Simulation summary

According to r2SCAN meta-GGA, an O atom (bonded to 2 In and 2 Zn; 2.90 Å from the defect) at an O vacancy (charge 0; the missing O was bonded to 2 In and 1 Zn; nearest metals In at 1.6 Å, In at 1.7 Å, Zn at 2.2 Å, Ga at 3.2 Å and Zn at 3.3 Å) in a-InGaZnO4 (low density, 5.24 g/cc) (remark: not checked against measurements; a learned potential made the glass; with the core hole its sign may differ) has an O 1s binding energy shift without final-state effects, relative to the O average in the defect-free film of -0.18 eV and a change in the atom's initial-state O 1s binding energy on introducing the defect of 0.10 eV. According to DD-RSH-CAM, Gd incorporated on the Si sublattice (Gd_Si) in alpha-quartz SiO2 (P3221, no. 154) (remark: a charge may not be stable; this method missed its lab check on levels) has a full width at half maximum of the emission band at room temperature for electron capture at charge 0 of 0.92 eV. At the r2SCAN+rVV10 level, a C atom (bonded to 2 H and 2 C; one of 2 alike) of intact adsorbed Ru(EtCp)2 on clean Mo(110) (coverage 0.89 per nm²) (remark: partly dissociated, with a bond stretched by over 18%) shows a C–H bond length of 1.10 Å, a min. C-C bond distance of 1.50 Å, a largest bond length d(C–C) of 1.52 Å and a vertical distance above the highest heavy atom of the adsorbate-free surface of 3.8 Å. According to r2SCAN on HSE06 geometries, the F-F pair (F_O–F_O) in monoclinic HfO2 (P21/c, no. 14) (charge -1, spin 1/2, on the O site with 3 Hf at a mean 2.08 Å and the O site with 3 Hf at a mean 2.08 Å, about C1 symmetry, nucleus: O with 4 Hf at 2.13 to 2.19 Å, 2.18 Å from the atom with the most spin) has a N↑ − N↓ in the atom's Voronoi cell of 0.085 electrons.